Calculated properties

compound	space group	system	theory	on-site force constant of Ru (softest direction) [eV/Å²]	on-site force constant of Ru (intermediate direction) [eV/Å²]	on-site force constant of Ru (stiffest direction) [eV/Å²]
wurtzite AlN	P63mc	Ru on Al's site, charge -2, 3 unpaired electrons	HSE	7.8	7.8	11.3